Computed values

- amorphous SiO2 with 4.1 OH/nm², reaction O-H* + O-SiHMe2* → (O)2SiMe2* + H2 (later ligand exchange; following O-H* + SiH2Me2 → O-SiHMe2* + H2; the grafted Si is bonded to one O of the surface), 1.45 nm² slab cell: rev-vdW-DF2//r²SCAN+rVV10 (remark: r2SCAN+rVV10 missed its lab check on barriers; one patch of a glass that a learned potential made) forward reaction barrier, E_a,fwd 1.55 eV, reverse activation barrier measured from the adsorbed final state 2.17 eV